Calculated properties

Y–Ga co-doped polar o-phase Hf0.5Zr0.5O2 (Pca2_1) with Y on 3.12% and Ga on 3.12% of cation sites, compensated by vacancies on 1.56% of O sites, unstressed, a single quasi-random Hf15Zr15YGaO63 supercell, uniform P reversal in which polar and spacer layers trade places / HSE06 on r2SCAN+rVV10 geometries (remark: the band's highest image may be no saddle; another path to the same state is lower) / calculated energy gap (at the transition state) 5.06 eV